Computed values

formula & symmetry & functional & remark & formation energy from the elements [eV atom⁻¹] \\
\hline
tetragonal Zr2Ag3 & P4/nmm, tetragonal & MS-PBEl & doubtful: it includes the strain energy of another functional's geometry & -0.2 \\
Ru5Cu3 & Amm2 & DFT (r2SCAN) & - & 0.3 \\
trigonal SrLaPd2Sb2 & P-3m1, trigonal & OFR2 & - & -1.1 \\
monoclinic InGaAl4N4P2 & Cm, monoclinic & DFT (r2SCAN) & - & -0.6 \\